{"compound": "Cd4Mg2S3Se3", "space_group": "Cm", "system": "cell parameters taken from Mg2Pb4S3Se3", "method": "PBEsol", "lowest zone-centre optic mode frequency (negative when imaginary) [cm-1]": -35.09}